DFT results

Crystal  Space group  Theory  Computed energy band gap [eV]
KBrCl₆  No. 12  HSE06 hybrid DFT  3.14